| compound | case | theory | remark | most stable charge state over the full E_F range of the a-Si3N4 bandgap [e] |
|---|---|---|---|---|
| an N dangling bond (backed by two Si) with added H near the interface of SiO2 on Si3N4 | 3.7 Å into the amorphous Si3N4 from interface 2 | r²SCAN | one site in one model; shallow levels aren't counted; a lower structure may be missing | 0.00 |